Crystal, Symmetry, System, Functional, Remark, Result
ZnPtSr(11-20) slab, "P-6m2, No. 187", film thickness 6.5 Å, HSE12s+SOC, -, DOS within ~0.2 eV of EF 0.365 states/eV per atom
Al8Mo2Ti, "Cm, No. 8", "neutral Vac_Mo defect (next to 11 Al and 1 Ti), 33-atom cell, chemical potentials of the pure elements", HSE06, doubtful: it includes the strain energy of another functional's geometry, defect formation energy 2.2 eV
VZnO3(001) slab, "P-1, No. 2", film thickness 19.9 Å, MS1, doubtful: it includes the strain energy of another functional's geometry, surface energy σ 0.5 J m⁻²
Bi2AuLa, "P4/nmm, No. 129", "Ag_Au defect, 1 in every 8 substituted", HSE06, -, ΔE_sub 0.1 eV
Cr, Im-3m, "(311) surface, 3.8 Å film", PBEsol+SOC, doubtful, DOS within ~0.2 eV of EF 1.065 states/eV per atom; largest local spin magnetic moment μ_spin 1.720 μ_B; magnitude of the largest atomic orbital magnetic moment 0.014 μ_B
chalcopyrite SnMgSb2, -, -, LDA, -, computed minimum direct band gap 0.237 eV
InSc2Y3N6, "C2/m, No. 12", -, r2SCAN+D3(BJ), -, volume per atom 13 Å³ per atom
AlTi3Rh6Ir6, "Fmm2, No. 42", -, PBEsol, -, enthalpy of formation -0.6 eV/atom
GeSi7, "R-3m, No. 166", "Mg_Si defect (next to 6 Si), 1 in every 28 substituted", SG4, -, ΔE_sub 0.3 eV
silver tetrabromomercurate(II), "I-42m, No. 121", "(101) slab, film thickness 16.1 Å", r²SCAN, -, electron affinity χ 5.0 eV
HgCdBe6S8, "F-43m, No. 216", -, PBEsol, -, directional harmonic mean hole mass ⟨1/mh*⟩⁻¹ 0.527 m0; mixing enthalpy with respect to P-43m Be3HgS4 and P-43m Be3CdS4 0.042 meV atom⁻¹
Cs2CeI6, Fm-3m, "(111) surface, 20.3 Å film", PBEsol, -, surface energy σ 0.0 J m⁻²
ZrTaW14, Cmmm, "neutral W vacancy (site 3 of 6), 32-atom cell, from the pure elements", r²SCAN, -, defect formation energy 3.3 eV
Hf2Ti5C2N5, "P-1, No. 2", "neutral Vac_N defect (next to 3 Hf and 3 Ti), calculated in a cell of 28 atoms", r²SCAN, -, mean outward NN displacement Δr around the defect 0.057 Å; max. displacement of host atoms 0.093 Å
CaRbCsCl4, "I4mm, No. 107", -, r²SCAN, -, lattice parameter a 5.354 Å; cell parameter along the c axis 16.94 Å; calculated density 2.738 g/cc; nearest-neighbor distance averaged over all atoms 2.879 Å; shortest interatomic distance 2.678 Å
InTiHf2C, "P2/m, No. 10", "Ga_In defect, 1 in every 6 substituted", r²SCAN, -, DOS within ~0.4 eV of EF 0.577 states/eV per atom
Rb5H3Cl2, "C2/m, No. 12", -, PBEsol, without LO-TO splitting, top zone-centre optical mode 719 cm-1
Sr2AlNbO6, Fm-3m, "Ru substituting for Al, 1 in 4", DD-RSH-CAM, -, computed electronic gap between occupied and empty levels 2.983 eV; total spin moment ms of the cell 1 μ_B; largest local spin magnetic moment μ_spin 0.872 μ_B
AgAuMg2, -, "(110)-oriented slab, thickness t ≈ 9 Å", HSEsol, doubtful, WF 4.0 eV
α-HfBaP2O8, -, "Ge_P defect, 1 in every 6 substituted", MS-B86bl, doubtful: it includes the strain energy of another functional's geometry, ΔE_sub 4.8 eV
Ga3MgBa, "I-4m2, No. 119", -, r²SCAN, -, volume per atom 24 Å³ per atom
Al4Ga2La, "Cmmm, No. 65", -, TM, -, DOS within ~0.2 eV of EF 0.550 states/eV per atom
Sr2RuCuO6, I4/m, -, MACE-MPA-0 (machine-learned potential), without LO-TO splitting, top zone-centre optical mode 591 cm-1
Zr2VCN2, P3m1, "neutral N vacancy (next to 6 Zr), 24-atom cell", OFR2, "doubtful: the cells may be in different spin or electronic states, so their differences needn't come from the stated change", DOS within ~0.4 eV of EF 0.402 states/eV per atom